Computed values

compound  space group  case  method  remark  result
amorphous In-Zn-O with In:Zn = 1:5  -  O atom (bonded to 1 In and 2 Zn at 1.95 to 2.06 Å), undefected host, quenched structure no. 4  r2SCAN with semicore states  such values missed their lab check; a learned potential made the glass  ¹⁷O C_Q -3.22 MHz
isolated Ru(ads) at step B (triangular microfacet) of Mg(0001)  -  -  RPBE  the same calculation in r2SCAN+rVV10 missed its lab check on metal adatoms; the adatom is metastable, as it's lower once it enters or rearranges the surface; functionals disagree on its spin  energy change on adsorbing a free atom at the step's foot (negative if bound) -4.210 eV
short-circuited W(110)/Hf0.5Zr0.5O2(001)/W(110) capacitor with a polar Pca2_1 film  -  8 cation planes thick, ordered alloy, bcc W strained to fit the film, abrupt single-domain model, polarization counted from cubic fluorite, with 1 O added for each outermost cation at its top interface, at the top electrode  PBEsol with a finer k-mesh on r2SCAN+rVV10 geometries  the same calculation in r2SCAN+rVV10 missed its lab check; includes any change in the interface's bonding  ΔφBn on switching P from pointing toward the electrode to pointing away from it 0.52 eV
tetragonal RuO2 (ruthenium dioxide)  P4_2/mnm, no. 136  interstitial He atom (He(i)), energetically preferred site, He with 6 O and 2 Ru neighbors  r²SCAN  run without spin, though r2SCAN would give the crystal moments; rough, from a coarse k-mesh  V_rel 2.2 Å^3
BN  F-43m  Be on B's site next to C on N's site, charge -1, C3v symmetry, atom: the defect's C, with 3 B and 1 Be as neighbours  RPBE at r2SCAN's lattice  -  highest single-atom vibrational wavenumber with all other atoms frozen 983 cm⁻¹
cubic RuAl (ruthenium aluminide)  Pm-3m, no. 221  Y dissolved, chemical-potential range limited by precipitation of the pure elements or by vacancies forming spontaneously, without other compounds as competing phases  r²SCAN  this method missed its lab check; this route is in doubt  Ru-rich equilibrium activation enthalpy of diffusion via V_Ru, with its most stable site as the zero of energy 4.61 eV; Ru-rich equilibrium activation enthalpy of diffusion via V_Al, with its most stable site as the zero of energy 5.45 eV; Al-rich equilibrium activation enthalpy of diffusion via V_Ru, with its most stable site as the zero of energy 2.28 eV; Al-rich equilibrium activation enthalpy of diffusion via V_Al, with its most stable site as the zero of energy 8.81 eV
reaction SiF3(SiH2SiH3) + H2O2 → SiF3(OSiH2SiH3) + H2O in aqueous solution  -  non-ionized species at 1 mol·L⁻¹ in pure water, solvent not modeled explicitly  ωB97M-V/C-PCM//B3LYP-D4  checked against only a few measurements  free energy of reaction ΔGr (T = 25 °C) -527.4 kJ mol⁻¹
AlN(10-10), with one OH on each top Al and one H on each top N  -  band of the antisymmetric Si-C stretch of CH3 bonded to Si (mixed with the rock of CH3 bonded to Si; 2 modes per cell) at the reacting site after the step O-H* + SiMe3(NMe2) → O-SiMe3* + HNMe2, 0.9 nm² cell  GGA-PBEsol  the product may have lower forms  average length of the stretching bonds 1.873 Å
amorphous Ga-Zn-O with Ga:Zn = 1:2  -  Ga atom (bonded to 5 O; 3.39 Å from the defect) at an O vacancy holding two H (charge 0; as two H on metals; the missing O was bonded to 2 Ga and 1 Zn; nearest metals Zn at 1.7 Å, Ga at 2.3 Å, Ga at 2.3 Å, Zn at 3.4 Å and Ga at 3.4 Å)  r²SCAN  such values missed their lab check; a learned potential made the glass  ⁷¹Ga C_Q -16.9 MHz; quadrupolar asymmetry parameter ηQ 0.38
surface reaction NH_ads + O_ads → OH_ads + N_ads on Pt(111)  -  -  rev-vdW-DF2  -  breaking N-H bond distance at the TS 1.23 Å; hydrogen-oxygen distance in the activated complex (bond being formed) 1.35 Å; magnitude of the imaginary frequency at the transition state in the rigid-slab approximation 1450 cm⁻¹; total net Bader charge of the adsorbed species in the TS geometry -1.04 e; zero-point energy correction to the forward activation energy -0.14 eV
the aqueous oxidation of the Ge-Ge bond of Ge(OGeH3)(GeH3)2-GeH3 (a cluster model of germanium under its native oxide) by H2O2  -  3 further explicit waters, etchant at 1 mol/L, one-step oxidation  ωB97M-V/C-PCM//B3LYP-D4  this method missed its lab check; the change with temperature is unreliable; ωB97M-V's barriers for Ge and SiGe are far above those from measured etch rates  per-bond log10 TST rate (rate in s⁻¹) for 1 M etchant at T = 80 °C -11.2
OsAl  Pm-3m  Ru on Al's site  r²SCAN  not checked against measurements  solution energy of Ru relative to bulk Ru and bulk Al 1.77 eV
m-zirconia  -  Zr-site Mg (Mg(Zr)), overall spin moment 0 μB when the defect charge is 0, 1 μB when it is -1  HSE  one charge is never the lowest (negative U); one vibration describes it poorly; from an extrapolated curve; such values missed their lab check  HR factor, q = 0, starting at the q = -1 geometry 31; HR factor, q = -1, starting at the q = 0 geometry 110
tetragonal Ta4N3  I4/mmm, no. 139  interstitial H diffusion  PBEsol on rescaled r2SCAN geometries  not checked against measurements  classical energy barrier to three-dimensional migration (no ZPE) 3.49 eV; 3D diffusion barrier with r2SCAN zero-point correction 3.62 eV
Zr(CH3O)(MeCp)2(CH2) adsorbed on Al-terminated D023-ZrAl3(110)  -  -  rev-vdW-DF2  -  shortest Zr–Al bond length between adsorbate and surface 3.05 Å; shortest C–Al bond length between adsorbate and surface 2.04 Å; shortest O–Al bond length between adsorbate and surface 1.88 Å; longest Zr-C bond length in the adsorbate 2.62 Å; maximum C-C bond length within the adsorbate 1.50 Å; zirconium–oxygen bond length in the adsorbate 2.23 Å
saddle point for the gas-phase VCl4 + Si2Cl6 → V(SiCl3)Cl3 + SiCl4 silylation reaction  -  doublet pathway  ωB97X-D3(BJ)  -  integrated spin density on the atoms of reactant 1 1.10
product-side complex on the gas-phase ligand-exchange pathway from Ti(CH3)Cl3 + Zn(C2H5)2 to Ti(C2H5)(CH3)Cl2 + Zn(C2H5)Cl  -  spin-zero state  PBE0-D3(BJ)//ωB97X-D3(BJ)  not checked against measurements  enthalpy minus the summed enthalpies of the isolated reactants, all at 298 K -46.4 kJ mol⁻¹
amorphous SiO_x network with stoichiometry x = 1.75 (represented by Si40O70)  -  one N2 molecule, at one cell's bottleneck, in a ring of 7 Si and 6 O atoms, centred 2.13 Å from the nearest atom of the undisturbed glass, closest contact N to O 2.56 Å, at the transition state  r2SCAN+rVV10  the glass is a bond-switching model  largest harmonic wavenumber of the guest species with the host immobilized 2480 cm⁻¹; guest harm. vib. freq. (2nd highest, glass fixed) 290 cm⁻¹; 3rd highest harmonic vibrational wavenumber of the guest in the rigid glass 240 cm⁻¹; harmonic vibrational frequency of the guest's 4th highest mode with the glass atoms frozen 220 cm⁻¹; harmonic vibrational frequency of the guest's 5th highest mode with the glass atoms frozen 210 cm⁻¹
A-lanthanum oxide  -  N–Al complex (N(O)–Al(La)), charge +2, spin 1/2, on the O site with 4 La at a mean 2.39 Å, about C1 symmetry, nucleus: La with 7 O at 2.39 to 2.75 Å, 5.42 Å from the atom with the most spin  PBEsol on HSE06 geometries  the isotropic part lacks core polarization  A_iso(¹³⁹La) 9.28 MHz; lanthanum-139 axial hyperfine parameter b (with A∥ = a + 2b) 2.55 MHz
O vacancy near the interface of SiO2 on Si0.5Ge0.5(001) at the in-plane lattice constant of Si  -  0.9 Å into the Si0.5Ge0.5 from interface 1, total charge 0, reaction: Si-Si + H2O → Si-OH + H-Si  HISS  one path at one site in one model; the bonds that change differ from those named; the reactants have a lower arrangement; not checked against measurements  forward energy barrier 0.28 eV; ΔE_rxn -1.36 eV
aqueous conversion of [Sn(C3H2O4)(OH)3(H2O)]⁻ (distorted octahedral, singlet, ligand bound by 2 carboxyl O) to [Sn(C3H2O4)(OH)3(H2O)2]⁻ (octahedral, singlet, ligand bound by 1 carboxyl O)  -  balanced by liquid water; ligand, in any protonation state: malonate  PBE0-D3(BJ)/SMD//B3LYP-D4 with no outer waters  not checked against measurements  standard Gibbs energy difference (products − reactants) at 25 °C 27.4 kJ mol⁻¹
otherwise clean InN(10-10) surface  -  reaction NH2* → NH* + H* (decomposition of an adsorbed fragment; the group's H moves to a surface N atom that is three or more bonds from its site, and its N atom bonds to a surface In atom that is two bonds from its site) at two bonded surface atoms (In-NH2 and N-H), 1.61 nm² supercell  transition-state theory on rev-vdW-DF2//r2SCAN+rVV10  r2SCAN+rVV10 missed its lab check on barriers; the surface rearranged as it relaxed  base-10 logarithm of the barrier-crossing rate constant in s⁻¹ at 400 °C 3.6; base-10 logarithm of the barrier-crossing rate constant in s⁻¹ at 550 °C 5.3; base-10 logarithm of the barrier-crossing rate constant in s⁻¹ at 700 °C 6.5
interstitial H near the GeO2/Ge(111) interface  -  z = 2.2 Å into a-GeO2 (z = 0 at interface 1), nearest bonded atoms 1 O at q = +1 and 1 O at q = -1  HSE  one site in one model; shallow levels aren't counted; includes a wider rearrangement of the stack; the H stays a proton, with its electrons on the stack's own atoms  thermodynamically stable charge state with the Fermi level at the Ge valence band maximum 1 e; stable defect charge at the n-type limit of the Ge gap (EF = E_CBM) -1 e
molybdenite (molybdenum disulfide)  P6_3/mmc, no. 194  F–C complex (F(S)–C(S)), 2H polytype, at the measured lattice, charge -1, Cs symmetry, local vibrational mode: the highest of 4  r²SCAN  -  mode kinetic energy fraction on the defect C 0.93; fraction of the mode's kinetic energy on a Mo atom 1.94 Å from the defect's C atom 0.04; inclination to the c axis of the motion of the carbon atom in the defect 85 °
the reaction SiBrI3* → SiI3* + Br* on Si-terminated ZrSi2(021) (axes c < a < b)  -  -  rev-vdW-DF2  not checked against measurements; an adsorbed state has a lower form, perhaps behind a barrier  reaction energy E_rxn, non-interacting separate adsorbates -1.67 eV
HfO2 (hafnium oxide)  -  Hf recoil, baddeleyite-type P2_1/c (a < b < c, β = 99°), 7-fold coordinated by O, 192 atoms, T = 0 K, PKA direction [0.39 -0.19 -1], 57° from the direction toward a bonded neighbour, passing 1.2 Å from the O atom 3.5 Å ahead, one run at E_PKA = 42.8 eV  HSE06 on r2SCAN geometries  not checked against measurements  stored energy of the relaxed damage 2.88 eV
GaF3(01-12) with a single extra GaF3 formula unit  -  ligand transfer F* + SiCl4 → Cl* + SiFCl3, which hands Cl to the added Ga atom (originally bonded to 6 F), 2.01 nm² supercell  transition-state theory on RPBE//r2SCAN+rVV10  r2SCAN+rVV10 missed its lab check on barriers; the barrier may be largely the molecule's release from another site  log10 of the rate in s⁻¹ at which a free site reacts over the barrier with the gas at 1 Torr, 150 °C -15.3; log10 of the rate in s⁻¹ at which a free site reacts over the barrier with the gas at 1 Torr, 250 °C -12.1; log10 of the rate in s⁻¹ at which a free site reacts over the barrier with the gas at 1 Torr, 350 °C -9.9
short-circuited Ru(0001)/HfO2(111)/Ru(0001) capacitor with a polar Pca2_1 film  -  6 cation planes thick, hcp Ru strained to fit the film, abrupt single-domain model, polarization counted from cubic fluorite, with 1/2 O removed and 1/2 F added for each outermost cation at its top interface, polarized toward the top interface  RPBE on r2SCAN+rVV10 geometries  not checked against measurements  Φn(top interface) − Φn(stoichiometric top interface) -0.11 eV
intergranular diffusion of Zn along the Σ5 (001) twist grain boundary of fcc Cu  -  -  RPBE  the same calculation in r2SCAN missed its lab check  Ea along [310], with any defect formation energy included 0.75 eV; Ea along [-130], with any defect formation energy included 0.74 eV; minimum activation energy over directions, referenced to bulk diffusion -0.90 eV; Qgb − Qv + E_seg (minimum over directions, E_seg < 0 for segregation) -1.01 eV
thermal ALD of Ru on Ru(10-11) from Ru(EtCp)2, then O2, then H2  -  doses: 10 Pa for 2 s then 100 Pa for 10 s then 100 Pa for 10 s, with 5 s purges  a mean-field microkinetic model on r2SCAN+rVV10//rev-vdW-DF2 (worse than guessing on published processes)  this model missed its lab check; the model has no sink for the precursor's carbon, so any that stays limits growth; saturation is unsure, as dense layers rebuild the surface; self-limited growth  net GPC (Ru, 200 °C) 0.23 atoms/nm²; net GPC (Ru, 300 °C) 1.3 atoms/nm²; net GPC (Ru, 400 °C) 1.2 atoms/nm²
single Ge-for-Ti substitution 3.8 Å under the mixed Si–Ti termination of Ti5Si3(0001)  -  -  RPBE on rescaled rev-vdW-DF2 geometries  the same calculation in rev-vdW-DF2 missed its lab check on pure metals  formation energy of substitutional Ge on the Ti site (referenced to the elemental solids) 2.04 eV
sinoite (disilicon dinitride oxide)  -  Si-site Bi (Bi(Si)), charge 0, spin 1/2, about C1 symmetry, nucleus: Si with 1 O at 1.61 Å and 3 N at 1.68 to 1.75 Å, 4.83 Å from the atom with the most spin  DD-PBE0 on HSE06 geometries  -  atomic spin population (Voronoi partitioning) 0.008 electrons